Simulation summary

[rev-vdW-DF2] α-cristobalite SiO2(101) surface with 4.9 single silanol groups per nm², band of the Si-O stretch of O bonded to Hf and Si (mixed with the Hf-O stretch of O bonded to Hf and Si; one mode per cell) at the reacting site before the step O-HfI3* + NH3 → O-HfI2(NH2)* + HI (earlier: HfI4 binds at O-H and loses I as HI), A_cell = 1.6 nm² (remark: not checked against measurements): IR band intensity per simulation cell (electric field along the surface normal) = 400 km/mol
[r2SCAN+rVV10] hydroxylated monoclinic HfO2(-111) slab carrying 2.3 bridging and 2.3 terminal OH groups per square nanometer, band of the skeletal bend at C bonded to C and three F (mixed with the symmetric C-F stretch of CF bonded to C and two F; skeletal bend at C bonded to C and two O; the highest in wavenumber of 4 such; one mode per cell) at the reacting site after the step OH* + CF3COOH → O2CCF3* + H2O, A_cell = 1.3 nm² (remark: not checked against measurements; the product may have lower forms): IR band intensity per simulation cell (electric field along the surface normal) = 33 km/mol
[PBEsol] AlN(10-10) fully covered with Al–OH and N–H groups (one adsorbate per top-layer Al or N), band of the bend of OH bonded to Al (mixed with the Al-O stretch of OH bonded to Al; one mode per cell) at the reacting site after the step O-H* + Hf(NMe2)4 → O-Hf(NMe2)3* + HNMe2, A_cell = 0.9 nm² (remark: not checked against measurements; the product may have lower forms): IR band intensity per simulation cell (electric field along the surface normal) = 16 km/mol
[rev-vdW-DF2] otherwise clean Si0.75Ge0.25(001)-2×1, band of the bend of SiH bonded to three Si (2 modes per cell) at the reacting site before the step Cl* + H* → HCl(g) (at neighbouring atoms of two dimers in one row (Si-Cl and Si-H)), A_cell = 2.4 nm² (remark: not checked against measurements): IR band intensity per simulation cell (electric field along the surface normal) = 0.0 km/mol
[PBEsol] clean Si0.25Ge0.75(001)-2×1, band of the bend of SiH bonded to two Ge and Si (2 modes per cell) at the reacting site after the step SiH3CH3(g) → SiH2CH3* + H* (at the two atoms of one dimer (bare Si and bare Si)), 2.5 nm² cell (remark: not checked against measurements; the product may have lower forms): IR band intensity per simulation cell (electric field along the surface normal) = 0.1 km/mol
[rev-vdW-DF2] Ru(0001) with a (2×2) O adlayer at quarter-monolayer coverage in hcp hollows, band of the C-C stretch of CH bonded to two C and Pt (mixed with the bend of CH bonded to two C and Pt; C-C stretch of CH2 bonded to C and Ru; the 4th highest in wavenumber of 4 such; one mode per cell) at the reacting site after the step Pt(MeCp)Me3 → C9H15Pt* + H* (Pt(MeCp)Me3 dissociates at a C-H bond of the ring's methyl), A_cell = 1.0 nm² (remark: not checked against measurements; the product may have lower forms): IR band intensity per simulation cell (electric field along the surface normal) = 0.0 km/mol
[r2SCAN+rVV10] bare Mo(110), band of the C-C stretch of CH bonded to two C and Ru (mixed with the bend of CH bonded to two C and Ru; the higher in wavenumber of 2 such; 2 modes per cell) at the reacting site after the step RuCp2 → Ru(C5H5)* + C5H5*, 1.1 nm² cell (remark: not checked against measurements; the product may have lower forms): IR band intensity per simulation cell (electric field along the surface normal) = 0.1 km/mol
[PBEsol] amorphous Al2O3 with 7.2 OH per nm², band of the bend of OH bonded to two Al (the highest in wavenumber of 3 such; 2 modes per cell) at the reacting site before the step O-H* + HfCl4 → O-HfCl3* + HCl, 1.1 nm² cell (remark: not checked against measurements; one small patch, and a learned potential made the glass; other bonds also changed, which the equation doesn't show): IR band intensity per simulation cell (electric field along the surface normal) = 30 km/mol
[rev-vdW-DF2] W(110), with half a layer of O in threefold hollows (2×1), band of the Hf-O stretch of O bonded to Hf and two W (mixed with the W-O stretch of O bonded to Hf and two W; one mode per cell) at the reacting site after the step HfCl4 → HfCl3* + Cl*, 1.1 nm² cell (remark: not checked against measurements; the product may have lower forms): IR band intensity per simulation cell (electric field along the surface normal) = 32 km/mol
[r2SCAN+rVV10] β-Si3N4(0001) with 6.0 NH2/nm² and 6.0 NH/nm², band of the bend of NH bonded to two Si (one mode per cell) at the reacting site after the step N-H* + SiPh(OMe)3 → N-SiPh(OMe)2* + MeOH, A_cell = 1.5 nm² (remark: not checked against measurements; the product may have lower forms): IR band intensity per simulation cell (electric field along the surface normal) = 99 km/mol
[r2SCAN+rVV10] H-saturated Si(100)-2×1 (two H per dimer, one on each Si), band of the N-C stretch of CH2 bonded to C and N (mixed with the rock of CH3 bonded to C; the higher in wavenumber of 2 such; one mode per cell) at the reacting site after the step Si-H* + Hf(NEt2)4 → Si-Hf(NEt2)3* + HNEt2, A_cell = 1.2 nm² (remark: not checked against measurements; the product may have lower forms): IR band intensity per simulation cell (electric field along the surface normal) = 0.2 km/mol
[r2SCAN+rVV10] germanium (001) (clean, 2x1 reconstruction), band of the wag of SiH2 bonded to C and Ge (mixed with the rock of CH3 bonded to Si; Si-C stretch of CH3 bonded to Si; one mode per cell) at the reacting site after the step SiH3CH3(g) → SiH2CH3* + H* (at the two atoms of one dimer (bare Ge and bare Ge)), A_cell = 2.6 nm² (remark: not checked against measurements; the product may have lower forms): IR band intensity per simulation cell (electric field along the surface normal) = 7.4 km/mol
[PBEsol] hydroxylated hexagonal La2O3(0001), with 10.0 OH per nm², band of the O-H stretch of weakly hydrogen-bonded OH bonded to three La (the lower in wavenumber of 2 such; one mode per cell) at the reacting site after the step O-HfCl3* + H2O → O-HfCl2(OH)* + HCl (earlier: HfCl4 binds at O-H and loses Cl as HCl), 1.2 nm² cell (remark: not checked against measurements; one of several forms of this termination; the product may have lower forms; rough, from few k-points): in-plane infrared intensity I_x + I_y per cell = 390 km/mol
[r2SCAN+rVV10] amorphous InGaZnO4 slab bearing 6.9 OH per square nanometer of surface, band of the symmetric Al-C stretch of CH3 bonded to Al (mixed with the rock of CH3 bonded to Al; one mode per cell) at the reacting site before the step O-H* + O-AlMe2* → (O)2AlMe* + CH4 (earlier: AlMe3 monomer binds at O-H and loses Me as CH4), A_cell = 1.2 nm² (remark: not checked against measurements; one small patch, and a learned potential made the glass; noisy force constants): IR band intensity per simulation cell (electric field along the surface normal) = 0.8 km/mol
[r2SCAN+rVV10] otherwise H-covered 3C-SiC(001) (2 × 1), band of the Si-H stretch of SiH bonded to two C and Si (one mode per cell) at the reacting site after the step C2H2(g) → C2H2* (at the two atoms of one dimer (bare Si and bare Si)), A_cell = 1.5 nm² (remark: not checked against measurements; the product may have lower forms): IR band intensity per simulation cell (electric field along the surface normal) = 16 km/mol